Compound  Case  Theory  Remark  Isotropic hyperfine coupling constant of ¹⁷⁷Hf [MHz]  Axial part (A∥ − A_iso)/2 of the ¹⁷⁷Hf hyperfine tensor [MHz]
baddeleyite-type hafnium oxide  Ta dopant on a Hf site neighboring a N dopant on an O site, charge -1, spin 1/2, on the O site with 4 Hf at a mean 2.20 Å, about C1 symmetry, nucleus: Hf with 6 O at 2.05 to 2.26 Å and 1 N at 2.12 Å, 3.34 Å from the atom with the most spin  PBEsol on HSE06 geometries  hardly checked against measurements for such a metal; the isotropic part lacks core polarization  18.2  -0.41